Calculated properties

r2SCAN run on Fe1 Ru2 Ta1 (space group Fm-3m), (211) facet finished: surface energy = 3.04 J/m²
r2SCAN+rVV10 run on galena (PbS) (space group Fm-3m) finished: rigidity modulus = 33 GPa, E-modulus = 84 GPa [measured: shear modulus 32.6 GPa (galena, isotropic mean value for mineral), Young's modulus 84 GPa (cubic, polycrystal, 293 K, isotropic average from single-crystal data)]